DFT results

PBE+D3(BJ) run on monoclinic AlInGa4As6 [Cm, monoclinic], +3.6% biaxial strain in the (001) plane (remark: doubtful: the gap is so narrow that the bands may be crossed or inverted) finished: calculated band gap = 0.12 eV